DFT results

According to r2SCAN + Landauer transport, the fcc-Cu(111)/bcc-Mo(110) (2 ML)/fcc-Cu(111) junction (films in order from the bottom, supercell of 10/8/10 surface cells, strained ≤ 1.1% to match, close-packed rows of each film at 6° then 6° to those of the film below, lower and upper leads as twin variants) (remark: this method missed its lab check on sharp joins of pure metals; an idealized interface) has an areal resistance of 0.507 fΩ m², an average probability of electron reflection of 36.0 % and a Landauer conductance per unit area of 0.7103 ×10¹⁵ S/m². According to PBEsol + Landauer transport, the hcp Ti(0001) / CsCl-type RuAl(110) junction (listed from the bottom up, matched at 10:6 surface cells, strained by up to 0.8%, each crystal's close-packed rows turned from the last one's by 19°) (remark: the same calculation in r2SCAN missed its lab check on sharp joins of pure metals; an idealized interface; may not be converged) has an areal resistance of 3.34 fΩ m², a R̄ (incident from bottom Ti) of 67.9 %, a ⟨R⟩ from the top RuAl side of 83.4 % and a Landauer conductance per unit area of 0.2264 ×10¹⁵ S/m².